Simulation summary

cobalt monosilicide (No. 198), free-standing (111) nanofilm (thickness 0.76 nm), thickness: 12 atomic layers, surfaces: nonequivalent, top termination: Co, cut 0.71 Å above the next Si layer by PBEsol on rescaled r2SCAN geometries (remark: functionals differ widely on its moments) → electronic density of states at the Fermi energy, N(E<sub>F</sub>) 0.770 states/(eV atom)
aluminum (No. 225), free-standing (111) nanofilm (thickness 1.15 nm), slab of 5 atomic layers, ordered O adlayer (7.3 atoms/nm²) on the top surface by RPBE on rescaled r2SCAN geometries → N(E<sub>F</sub>) per atom of the conductor 0.421 states/(eV atom)
molybdenum disilicide (No. 139), isolated [001] nanowire with a diameter of 0.77 nm, made, wire stoichiometry Mo<sub>9</sub>Si<sub>18</sub>, 27 atoms in the 1D unit cell by DFT (r2SCAN) → electronic density of states at the Fermi energy, N(E<sub>F</sub>) 0.419 states/(eV atom)
molybdenum (No. 229), free-standing (111) nanofilm (thickness 1.18 nm), number of atomic layers N = 13 by PBEsol + non-self-consistent spin-orbit coupling on rescaled r2SCAN geometries → electronic density of states at the Fermi energy, N(E<sub>F</sub>) 0.655 states/(eV atom)
nickel disilicide (No. 225), random distribution of Ge on the Si sublattice, 5.8 defects per 100 lattice sites, i.e. 9% of the Si sublattice by r2SCAN on PBEsol geometries → electronic density of states at the Fermi energy, N(E<sub>F</sub>) 0.28 states/(eV atom)
cobalt (No. 194), isolated [10-10] nanowire with a diameter of 0.86 nm, made, 24-atom repeat unit by RPBE on rescaled PBEsol geometries (remark: a lower magnetic state may have been missed) → electronic density of states at the Fermi energy, N(E<sub>F</sub>) 1.42 states/(eV atom)
ruthenium (No. 194), free-standing (10-10) nanofilm (thickness 0.47 nm), atomic layers: 4, termination: Ru (both surfaces), as-cut outer layer spacing: 0.78 Å by RPBE on rescaled r2SCAN geometries → electronic density of states at the Fermi energy, N(E<sub>F</sub>) 1.51 states/(eV atom)
AlCu (No. 12), site-exchange disorder, chemical long-range order 0.50 on a scale from 0 for random to 1 for ordered by r2SCAN on PBEsol geometries (remark: not fully relaxed) → electronic density of states at the Fermi energy, N(E<sub>F</sub>) 0.24 states/(eV atom), per-atom energy increase over the pristine crystal 0.129 eV/atom
Ni2Al3 (P-3m1), randomly placed Al atoms on Ni sites, 12.0 per 100 lattice sites, or 30% of the Ni sites by r2SCAN on PBEsol geometries (remark: many defects may have changed form on relaxing) → electronic density of states at the Fermi energy, N(E<sub>F</sub>) 0.30 states/(eV atom)
IrSi (Pnma), free-standing 0.42 nm diameter [001] nanowire, 6 atoms per repeat, as Ir3Si3 by PBEsol on rescaled r2SCAN geometries (remark: partly reconstructed from the ideal cut) → broadened density of states at the Fermi level (E<sub>F</sub> in the band gap) 0.0862 states/(eV atom)
TiSi2 (Fddd), randomly placed Ti atoms on Si sites, 11.9 per 100 lattice sites, or 18% of the Si sites by DFT (PBEsol) (remark: a cell changed shape, which a film might not allow) → electronic density of states at the Fermi energy, N(E<sub>F</sub>) 0.64 states/(eV atom)
iridium (No. 225), free-standing (111) nanofilm (thickness 1.33 nm), number of atomic layers N = 6 by PBEsol on rescaled r2SCAN geometries → electronic density of states at the Fermi energy, N(E<sub>F</sub>) 1.12 states/(eV atom)